Computed values

MgSn5Te6(1 0 -1) surface (C2/m), Te-terminated, with MgSn5Te4 beneath by r2SCAN+rVV10 => specific surface energy 0.34 J/m2